Computed values

hexagonal LaMgNi₂ in P6₃/mmc, hexagonal / r²SCAN / resistivity times mean free path along worst axis: 20.3 ×10⁻¹⁶ Ω m²
orthorhombic TaWIr₂ in Pmma, orthorhombic / r²SCAN / resistivity times mean free path along worst axis: 10.7 ×10⁻¹⁶ Ω m²
tetragonal ZrTiSb in P4/nmm, tetragonal / r²SCAN / resistivity times mean free path along worst axis: 34.2 ×10⁻¹⁶ Ω m²
hexagonal In₆GaBi₄ in P-6m2, hexagonal / r²SCAN+rVV10 / resistivity times mean free path along worst axis: 27.5 ×10⁻¹⁶ Ω m²